Crystal & Symmetry & Case & Functional & Remark & Result \\
\hline
gallium mononitride & - & gallium vacancy defect paired with manganese incorporated on the gallium sublattice, charge +1, spin 2, about C1 symmetry, nucleus: Ga with 4 N at 1.93 to 1.95 Å, 5.17 Å from the atom with the most spin & DD-PBE0 on HSE06 geometries & a state with opposed spins is lower; the ground state is unsure & e²qQ/h for ⁶⁹Ga 9.35 MHz; integrated spin magnetization in the atom's Voronoi volume -0.003 electrons \\
beta-Ga2O3 & C2/m & Ca on Ga's site, charge +1, spin 1, on the Ga site with 6 O at a mean 2.00 Å, about C1 symmetry, nucleus: Ga with 4 O at 1.81 to 1.88 Å, 3.59 Å from the atom with the most spin & PBEsol on HSE06 geometries & the sign means little, as η is near 1 & e²qQ/h for ⁶⁹Ga -28.9 MHz \\